{"formula": "the gas-phase silylation SiH2I2 + SiHCl3 → SiHI2SiCl3 + H2", "xc": "PBE0-D3(BJ)//ωB97X-D3(BJ)", "remark": "not checked against measurements", "H(TS) − H(separated reactants) at 298 K on the singlet (S = 0) surface [kJ mol⁻¹]": 240.5}
{"formula": "NiSi(010) surface step SiI₄(ad) → SiI₃(ad) + I(ad) (Ni/Si-terminated, cell edges b < a < c)", "xc": "rev-vdW-DF2", "remark": "it probably has a faster way to split; an earlier saddle may be higher; a reactant or product has no intact minimum", "Si–I distance in the transition state, breaking bond [Å]": 3.58, "abs(ν_imag) at the TS, rigid slab [cm-1]": 36, "transition-state net Bader charge of the adsorbate [e]": -0.80}
{"formula": "zinc-blende GaAs", "sg": "F-43m", "case": "Be on Ga's site next to a vacancy of As, net spin 0 μB at charge +2 and 1 μB at charge +1", "xc": "HISS", "remark": "one charge is never the lowest (negative U); such values missed their lab check", "reorganization energy in charge state +2, from the optimized geometry of charge state +1 [eV]": 0.48, "Huang–Rhys factor in charge state +2, starting from the geometry of charge state +1": 35, "effective harmonic phonon energy of the q = +2 potential energy curve in the +2/+1 configuration coordinate diagram [meV]": 13, "reorganization energy in charge state +1, from the optimized geometry of charge state +2 [eV]": 0.34, "Huang–Rhys factor in charge state +1, starting from the geometry of charge state +2": 27, "effective harmonic phonon energy of the q = +1 potential energy curve in the +2/+1 configuration coordinate diagram [meV]": 12}
{"formula": "monoclinic HfO₂", "sg": "P2₁/c, #14", "case": "defect pair of a lanthanum-on-hafnium substitution and the copper interstitial, spin-polarized, total moment 1 μB at charge state +1 and 0 μB at charge state 0", "xc": "r2SCAN meta-GGA", "remark": "such values missed their lab check", "reorganization energy in charge state +1, from the optimized geometry of charge state 0 [eV]": 1.58, "reorganization energy in charge state 0, from the optimized geometry of charge state +1 [eV]": 1.33}
{"formula": "NH₂ on the (111) surface of rhodium precovered with 11.9 oxygen atoms per nm²", "case": "lateral cell area: 1.01 nm²", "xc": "optB88-vdW//rev-vdW-DF2", "remark": "the same calculation in rev-vdW-DF2 missed its lab check on clean surfaces", "formation energy (reference species: NH₃(g), H₂(g)) [eV]": 0.16, "E_ads − E_ads(clean surface), positive if weaker [eV]": 0.64}
{"formula": "Al₈As₇Sb", "sg": "F-43m, #216", "case": "lithium-on-aluminum substitution, ordered-alloy host, Wyckoff position 16e, coordinated by 4 As atoms (mean bond length 2.48 Å)", "xc": "r2SCAN meta-GGA", "closest lithium–arsenic distance, charge state -2 [Å]": 2.48, "Li displacement from the ideal lattice site, charge state -2 [Å]": 0.04}
{"formula": "beta-Ga2O3", "sg": "C2/m", "case": "Be on Ga's site next to a vacancy of O, on the Ga site with 6 O neighbours at a mean 2.00 Å and the O site with 3 Ga neighbours at a mean 1.87 Å, net spin 1 μB at charge 0 and 0 μB at charge -1, in a metastable form at charge 0", "xc": "HSE06 hybrid DFT", "remark": "one charge is never the lowest (negative U); the host also self-traps holes; such energies were too low in their lab check", "vertical emission energy for radiative capture of a hole by the defect in charge state -1 [eV]": 1.11, "E_abs for hole photoemission to the valence band from q = 0 (vertical) [eV]": 3.77}
{"formula": "a-La₂Hf₂O₇", "case": "reaction La-O + NH3 → La-NH2 + H-O of one molecule with one La-O bond, one typical site: 2.57 Å bond, attacked La with 6 O neighbors, leaving O with 4 La neighbors, angles to the bond 97°, 98° and 146°", "xc": "r²SCAN+rVV10", "remark": "a learned potential made the glass; other bonds change too; the attacked bond doesn't fully break; a higher saddle may lie on the way", "zero-point energy correction to the transition-state energy relative to the free gas and the empty glass [eV]": 0.04}
{"formula": "HfO₄Zr", "sg": "Pc, #7", "case": "defect pair of a lanthanum-on-hafnium substitution and the oxygen vacancy, polar orthorhombic phase, Hf and Zr in alternate (001) planes, charge +2, spin 1/2, on the O site with 2 Hf and 1 Zr at a mean 2.11 Å, about C1 symmetry, nucleus: Hf with 7 O at 2.09 to 2.20 Å, 2.14 Å from the atom with the most spin", "xc": "DD-PBE0 on HSE06 geometries", "remark": "the defect's images may have set the spin's place; the isotropic part lacks core polarization", "isotropic component of the ¹⁷⁷Hf hyperfine tensor [MHz]": -16.6, "¹⁷⁷Hf anisotropic hyperfine parameter b (A∥ = a + 2b) [MHz]": -0.56}
{"formula": "OH-terminated amorphous SiO₂ (4.1 OH nm⁻²)", "case": "band of the bend of CH bonded to two C and Hf (mixed with the C-C stretch of CH bonded to two C and Hf; the 3rd highest in wavenumber of 6 such; 2 modes per cell) at the reacting site before the step O-H* + (O)2Hf(C5H5)(NMe2)* → (O)3Hf(C5H5)* + HNMe2 (earlier: HfCp(NMe2)3 binds at O-H and loses NMe2 as HNMe2, then the grafted group loses NMe2 as HNMe2 to another O-H), A_cell = 1.5 nm²", "xc": "r²SCAN+rVV10", "remark": "such values missed their lab check in r2SCAN+rVV10; one small patch, and a learned potential made the glass", "mean harmonic wavenumber weighted by IR intensity [cm-1]": 1082}
{"formula": "the aqueous cleavage of the Sn-N bond of Sn(OH)3-NHSn(OH)3 (a cluster model of the oxidised surface of a nitride of Sn) by H3PO4", "case": "3 further explicit waters, etchant at 1 mol/L, a path on which the metal first binds the new group", "xc": "PBE0-D3(BJ)/SMD//B3LYP-D4", "remark": "this method missed its lab check; includes the metal's uptake of water; the metal may hold too few waters; forms with a further bridge, which can be much lower, were left out", "Gibbs free energy of the reactant complex relative to the separated reactants at 25 °C [kJ mol⁻¹]": -102.8, "free energy of TS1 (Sn–O formation with H transfer) relative to the isolated reactants at 25 °C [kJ mol⁻¹]": -91.4, "Gibbs free energy of the product complex relative to the separated reactants at 25 °C [kJ mol⁻¹]": -135.2}
{"formula": "protonolysis channel of the gas-phase IrCl₃ + CH₃CH(CH₃)OH reaction leading to Ir(CH₃CH(CH₃)O)Cl₂ + HCl", "xc": "ωB97X-D3(BJ)", "ΔS_r(T = 298 K, P = 1 bar) [J/(mol K)]": -47.1, "ΔZPVE from reactants to products [kJ mol⁻¹]": -9.6}